Computed values

Calculations on C on O's site next to Zr on Al's site in alpha-Al2O3 [R-3c] (charge 0, spin 1/2, about C1 symmetry, nucleus: Al with 6 O at 1.85 to 1.98 Å, 4.56 Å from the atom with the most spin) with PBEsol on HSE06 geometries yield a quadrupole coupling eQVzz/h of ²⁷Al of 2.05 MHz and a net spin on the atom (in its Voronoi cell) of 0.003 electrons.
With DFT-HSE06, we obtain for a Ge dopant on an Al site paired with an Al vacancy defect (GeAl–VAl) in AlN (aluminum nitride) (charge 0, spin 1, about C1 symmetry, nucleus: Al with 4 N at 1.87 to 1.92 Å, 4.59 Å from the atom with the most spin) a quadrupole coupling eQVzz/h of ²⁷Al of 6.08 MHz, a field-gradient asymmetry η of 0.13, a net spin on the atom (in its Voronoi cell) of -0.004 electrons, a net s spin on the atom (in its PAW sphere) of -0.003 electrons, a net p spin on the atom (in its PAW sphere) of -0.006 electrons and a net d spin on the atom (in its PAW sphere) of 0.003 electrons.